Simulation summary

pair of bare Co(0001) and, as its reference, amorphous SiO$_2$ with 4.1 OH/nm², initial uptake of bis(cyclopentadienyl)cobalt after the inhibitor aniline (100 Pa; a full layer wherever it stays), 10 Pa precursor partial pressure
functional: transition-state theory on rev-vdW-DF2//r2SCAN+rVV10 (no better than guessing on published processes)
remark: this method missed its lab check on sticking probabilities; first steps on ideal surfaces, not a film's selectivity; one patch of a glass that a learned potential made; the slab has a lower form; this approach missed its lab check on selectivity; uptake on Co(0001) may be too high
log10 of the ratio of the uptake rate on Co(0001) to that on SiO$_2$ at 150 °C: 6.1
log10 of the ratio of the uptake rate on Co(0001) to that on SiO$_2$ at 250 °C: 3.8
log10 of the ratio of the uptake rate on Co(0001) to that on SiO$_2$ at 350 °C: 2.2